DFT results

With BEEF-vdW, we obtain for Ni6 Ti7 (No. 166) (under biaxial strain of -0.75% in the (0001) plane) a near-Fermi-level density of states (DOS, window half-width ≈ 0.4 eV) of 1.235 states/eV per atom.
Calculations on Ba4 O12 Ru3 Ti1 (No. 166) (at 2.5 GPa) with r2SCAN (remark: doubtful: the average over energy may be far from the value at the Fermi level itself, and can even change the other way) yield a near-Fermi-level density of states (DOS, window half-width ≈ 0.4 eV) of 0.296 states/eV per atom and a near-E_F spin polarization of -52.54 %.
With r2SCAN, we obtain for Al4 Ge1 Ru6 Si1 (No. 12) (-0.5% axial strain in the [100] direction) a near-Fermi-level density of states (DOS, window half-width ≈ 0.4 eV) of 0.538 states/eV per atom, a strain energy of 0.355 meV per atom and a uniaxial tensile stress (negative in compression) of -1.652 GPa.
Calculations on Ga2 Ge1 In2 Se6 Sn1 (No. 38) with HSE12s yield a near-Fermi-level density of states (DOS, window half-width ≈ 0.4 eV) of 0.310 states/eV per atom.